DFT results

We ran r2SCAN+rVV10 on bismuth replacing hafnium in 1T-hafnium disulfide and found that its Bader charge of the Bi atom (defect charge -1) is 1.38 e.

When an In atom (neighbours O at 2.07, 2.11, 2.20, 2.23 and 2.36 Å; H at 1.79 Å; nearest metal Ga at 2.92 Å; 1.79 Å from the defect) at interstitial H (charge -1; as H on metal; nearest metals In at 1.8 Å, Ga at 2.0 Å, Zn at 2.0 Å, Ga at 2.8 Å and Ga at 3.1 Å) in amorphous oxide with a metal composition of In:Ga:Zn = 3:2:1 is calculated with HSE06 on r2SCAN geometries (remark: such values missed their lab check, which had only other elements; a learned potential made the glass; usually not the lowest form at this charge; the sign means little, as η is near 1), the quadrupole coupling C_Q of ¹¹⁵In is -251 MHz and the field-gradient asymmetry η is 0.98.